Computed values

DFT-r2SCAN run on Ca7H4N4Sr (No. 160) finished: Voigt–Reuss–Hill shear modulus = 41.50 GPa, Young's modulus (Voigt–Reuss–Hill average) = 100.0 GPa, Sr2NH–Ca2NH mixing energy (Fd-3m endmembers as reference) = 8.289 meV atom⁻¹, Poisson's ratio from the Hill-averaged bulk and shear moduli = 0.205, isotropic aggregate VP = 6.443 km/s, polycrystalline transverse sound velocity = 3.923 km/s
MACE-MPA-0 (machine-learned potential) run on Ba3Pd4Zn4 intermetallic (No. 217) finished: Voigt–Reuss–Hill shear modulus = 17.48 GPa, Young's modulus (Voigt–Reuss–Hill average) = 46.67 GPa, single-crystal elastic constant C11 = 74.41 GPa, single-crystal elastic constant C12 = 33.41 GPa, single-crystal elastic constant C44 = 15.71 GPa, Poisson's ratio from the Hill-averaged bulk and shear moduli = 0.335